DFT results

Within ωB97X-D3(BJ), gaseous EtPO3H2⁺ (doublet, cation of: ethylphosphonic acid) is found to have a Hirshfeld N$_{α}$ − N$_{β}$ for the CH$_{2}$ group of 0.00, a net Hirshfeld spin population at the P site of 0.04, a Hirshfeld N$_{α}$ − N$_{β}$ for each OH group of 0.04 and a net Hirshfeld spin on the oxygen centre with no bonded hydrogen neighbours of 0.86.